First-principles data

tetragonal YScAg4 (P4/mmm)
functional: r2SCAN
DOS(EF): 0.39 per eV per atom

Sc3NiRh2In3 (P-62m)
functional: r2SCAN
absolute value of the nuclear quadrupole coupling constant of nickel: 13.2 MHz
highest ν_NQR(Ni): 6.60 MHz
electric field gradient Vzz at Rh: 9.41 ×10²¹ V/m²
asymmetry parameter of the electric field gradient at Rh: 0.00
electric field gradient Vzz at In: 6.06 ×10²¹ V/m²
asymmetry parameter of the electric field gradient at In: 0.37

Mg2NiAu (P4/mmm)
functional: r2SCAN
d(log moment)/d(log volume): 4.72
bulk modulus: 92.8 GPa

tetragonal ScTiAl2 (P4/mmm)
functional: r2SCAN
largest magnetic moment from the spin density integrated over an atomic sphere: 1.16 Bohr magnetons

tetragonal ScFePH (P4/nmm)
functional: r2SCAN
electric field gradient Vzz at Sc: 1.31 ×10²¹ V/m²
asymmetry parameter of the electric field gradient at Sc: 0.00
absolute value of the nuclear quadrupole coupling constant of scandium: 6.95 MHz
highest ν_NQR(Sc): 1.49 MHz
electric field gradient Vzz at Fe: 2.67 ×10²¹ V/m²
asymmetry parameter of the electric field gradient at Fe: 0.00

monoclinic SmCoB5O10 (P21/c)
functional: r2SCAN+U
effective density of states in the valence band at room temperature: 7.8e+20 cm⁻³
splitting between the top valence band and the next same-spin band: 0.00 eV
energy separation between the spin-up and spin-down valence-band maxima: 0.21 eV

TiNi2Zn (Fm-3m)
functional: r2SCAN
wavelength of the reflectance dip: 460 nm
reflectance at the local minimum of the reflection spectrum: 47 %

tetragonal MnCoSn4 (I4/m)
functional: r2SCAN
compression modulus: 74 GPa

tetragonal LaIr2Zn2 (P4/mmm)
functional: r2SCAN
compression modulus: 130 GPa

hexagonal La3IrAl3Ge2 (P-62m)
functional: r2SCAN
average volume per atom: 22.6 Å3/atom

tetragonal LiEuPS4 (I41/acd)
functional: r2SCAN shifted to the HSE06 gap
long-wavelength limit of the optical refractive index n∞: 2.08
optical permittivity ε_opt: 4.31
refractive index at 589 nm: 2.18
long-wavelength refractive-index anisotropy: 0.015
birefringence value (Δn) at λ = 589 nm: 0.029
direct optical absorption onset E_onset at 1 μm⁻¹: 2.56 eV

Pb4Fe3O8Br (P4/mmm)
functional: r2SCAN+U shifted to the HSE06 gap
long-wavelength limit of the optical refractive index n∞: 2.47
optical permittivity ε_opt: 6.09
refractive index at 589 nm: 2.62
long-wavelength refractive-index anisotropy: 0.021
birefringence value (Δn) at λ = 589 nm: 0.030
Abbe number: 12

monoclinic Sr2LaPaN4 (P2/m)
functional: r2SCAN
conduction-band effective mass: 0.54 m₀

orthorhombic K2NaMgBr5 (Cmc21)
functional: r2SCAN+rVV10
calculated Eg^dir: 4.57 eV

hexagonal CeHBrCl (P-6m2)
functional: HSE06
calculated energy band gap: 4.08 eV

hexagonal Hf3Ni2PtZn3 (P-62m)
functional: r2SCAN
plasma frequency: 3.97 eV
RMS Fermi velocity: 4.09 ×10⁵ m/s
bulk resistivity × electron mean free path: 13.4 ×10⁻¹⁶ Ω m²
lowest plasma frequency ωp: 3.31 eV
ωp,max: 5.03 eV
figure of merit ρλ along the optimal transport axis: 8.53 ×10⁻¹⁶ Ω m²